Calculated properties

Compound; Symmetry; System; Functional; Remark; Result
conversion of SiH3(NH2) and H2O2 to SiH2(OH)(NH2) and H2O in an aqueous medium; -; undissociated species, c = 1 mol/L, pure H2O as implicit solvent only; LC-ωPBE-D3(BJ)/SMD//B3LYP-D4; checked against only a few measurements; G(products) − G(reactants) at 25 °C -439.6 kJ/mol
H2O2 adsorbed on amorphous HfO2 with 6.7 F per nm²; -; coverage 0.84 per nm², intact; HSE06-D3//r2SCAN+rVV10; "not checked against measurements; one small patch, and a learned potential made the glass; the surface is metastable, as it has a lower form; a bond of the surface opens"; adsorption energy, defined as E(adsorbate/surface) − E(surface) − E(free adsorbate) -1.13 eV
a-In–Ga–Zn–O with cation ratio In:Ga:Zn = 1:2:1; -; "O atom (bonded to 3 Ga; 2.70 Å from the defect) at an O vacancy (charge +2; the missing O was bonded to 1 In and 2 Ga; nearest metals Ga at 2.1 Å, Ga at 2.3 Å, In at 3.2 Å, In at 3.4 Å and Ga at 3.5 Å)"; r2SCAN; "such values missed their lab check; a learned potential made the glass; the structure isn't a minimum in HSE06; includes a lasting rearrangement of the glass; the sign means little, as η is near 1"; "¹⁷O quadrupolar coupling constant C_Q -4.52 MHz; asymmetry parameter of the nuclear quadrupole interaction 0.93"
SiH2Cl2 on hydroxylated SrO-terminated tetragonal SrTiO3(001) with 3.3 μ2-OH (Sr–OH–Sr) and 3.3 lattice OH per nm²; -; coverage 0.83 per nm², reacted: split into SiH2Cl (on O and Sr) and Cl (on Sr), 1 Si-Cl bond opened; ωB97M-V//r2SCAN+rVV10; "not checked against measurements; the real surface's reconstruction is left out; the surface is metastable, as it has a lower form; other products may be lower"; adsorption energy with surface reaction, referenced to the gas-phase molecule (exothermic negative) -2.73 eV
a-In–Ga–Zn–O with cation ratio In:Ga:Zn = 1:4:1; -; "Ga atom (bonded to 5 O; to 6 O without the defect; 2.41 Å from the defect) at an O vacancy holding one H (charge -1; as H on metal; the missing O was bonded to 3 Ga; nearest metals Ga at 1.5 Å, Ga at 2.1 Å, Ga at 2.4 Å, Ga at 3.7 Å and Ga at 3.8 Å)"; r2SCAN; "such values missed their lab check; a learned potential made the glass; metals trap two of the electrons, and in HSE06 such forms are almost never as stable as charge +1"; "⁷¹Ga quadrupolar coupling constant C_Q 17.7 MHz; asymmetry parameter of the nuclear quadrupole interaction 0.82"
pentatitanium trisilicide (Ti5Si3); P6_3/mcm, hexagonal; F_i diffusion, slowest diffusion direction, parallel to the (001) plane; r2SCAN+rVV10 + harmonic transition-state theory on rescaled r2SCAN geometries and vibrations; not checked against measurements; "log₁₀[D(100 °C)/(m² s⁻¹)] -66.4; log₁₀[D(400 °C)/(m² s⁻¹)] -39.4; log₁₀[D(800 °C)/(m² s⁻¹)] -26.8; Arrhenius activation energy Ea of diffusion at 400 °C 4.49 eV; log10 of the diffusion pre-exponential factor D0 (m²/s) at 400 °C -5.7"
bixbyite indium oxide; -; Sn atom occupying an In lattice site next to an O interstitial (Sn_In–O_i), most stable geometry for each charge state; HSE06; "the pair may not be bound; the supercell may bias an open shell's anisotropy; not checked against measurements"; "lowest principal value of the defect elastic dipole, q = +2, Fermi energy at the valence-band maximum (expansion positive) 5.9 eV; P2 (principal elastic dipole components ordered P1 ≤ P2 ≤ P3, positive = expansive), q = +2, EF = E_VBM 9.3 eV; largest elastic dipole eigenvalue at charge +2, Fermi energy at the valence-band maximum (positive if the lattice expands) 15.8 eV"
interfacial Mo at coincident Ru(0001)/TaN(0001) (WC type, N-terminated); -; one solute per 1.01 nm² of interface, lattice-matched at 16:13 surface cells with a 13.9° twist, mismatch strain of 2.2% and 2.2% taken up by TaN; PBEsol; "not checked against measurements; an idealized interface, with no sites tried inside the TaN"; ΔE_seg for the most stable segregation site, bulk Ru substitutional reference (negative = attractive) -0.95 eV
hafnon (hafnium silicate); -; Fe atom occupying a Hf lattice site (Fe_Hf), charge +1, spin 7/2, about C1 symmetry, nucleus: O with 1 Si at 1.63 Å, 1 Fe at 1.98 Å and 1 Hf at 2.26 Å, 1.98 Å from the atom with the most spin; PBEsol on HSE06 geometries; not a gapped ground state in this method; "¹⁷O A_iso -12.7 MHz; ¹⁷O dipolar hyperfine coupling T (A∥ = a_iso + 2T) -1.32 MHz; e²qQ/h for ¹⁷O -3.22 MHz; net unpaired spin inside the atomic Voronoi polyhedron 0.138 electrons"
isolated slab of 6 cation layers cleaved from bulk rutile TiO2 (P42/mnm) along the (110) plane; -; (2×1) slab cell, clean, 1 Ta-for-Ti and 1 N-for-O substitutions per 38 Å² surface unit cell, dopants at the slab centre; one-shot HSE06 on r2SCAN+rVV10 orbitals and geometries; "not checked against measurements; one-shot gaps come out too wide in this compound; the k-mesh can miss a band edge"; "EA (higher-vacuum-level surface) 4.46 eV; electron affinity (E_vac − EC), lower-E_vac surface 4.33 eV; computed VBM–CBM gap (counting any surface states) 3.54 eV"
gas-phase dissociation Ti(GeH3)(NMe2)3⁻ → Ti(GeH3)(NMe2)2⁻ + NMe2; -; -; ωB97M-V//ωB97X-D3(BJ); not checked against measurements; D(0 K) 3.53 eV
4H-silicon carbide; -; O atom occupying a C lattice site next to a P atom occupying a Si lattice site (O_C–P_Si), polytype 4H, total charge Q = +2, local symmetry Cs; PBEsol at r2SCAN's lattice; -; "average distance between the defect P atom and 3 neighboring C atoms 1.788 Å; average distance between the defect O atom and 3 neighboring Si atoms 1.850 Å"
h-BN; P63/mmc; B on N's site next to interstitial H, at the measured lattice, charge 0, spin 1/2, about Cs symmetry, nucleus: B with 1 H at 1.24 Å and 3 B at 1.59 to 1.69 Å, part of the defect and with the most spin; PBEsol on HSE06 geometries; -; "isotropic ¹¹B hyperfine coupling constant 40.2 MHz; dipolar hyperfine coupling T of ¹¹B (A∥ = a_iso + 2T) 29.6 MHz; CQ(¹¹B) -3.47 MHz; net unpaired spin inside the atomic Voronoi polyhedron 0.382 electrons"
OH-terminated m-ZrO2(-111) (4.5 bridging OH nm⁻²); -; "Zr atom (in C2H6NZr; bonded to N, and to 4 O of the surface) of the adsorbed product of the step O-H* + (O)2Zr(NMe2)2* → (O)3Zr(NMe2)* + HNMe2 (earlier: Zr(NMe2)4 binds at O-H and loses NMe2 as HNMe2, then the grafted group loses NMe2 as HNMe2 to another O-H), 0.75 nm⁻² coverage"; PBEsol ΔSCF on r2SCAN+rVV10 geometries; "not checked against measurements; the product may have lower forms; less sure for a transition metal in a compound"; ΔBE(Zr 3d5/2) relative to Zr bonded to 4 N in gas-phase Zr(NMe2)4 -0.20 eV
AlCu3; Pmmn, orthorhombic; suspended 0.98 nm diameter [001]-oriented nanowire, with a the shorter of a and b, 28 atoms per period, composition Al7Cu21; r2SCAN; -; "proportion of bulk bonds up to 3.08 Å long missing from the unrelaxed as-cut structure 25 %; ratio of undercoordinated to total atoms Nuc/N_tot for the ideal bulk truncation 71 %"
Pt; Fm-3m; open step along [11-2] on the (111) surface, unreconstructed, one layer high, from the vicinal (243) surface with terraces 8.3 Å wide; PBEsol; such dipoles came out smaller than the few measured ones; step-edge dipole p_step per unit cell along the step (positive if the work function drops) 0.223 D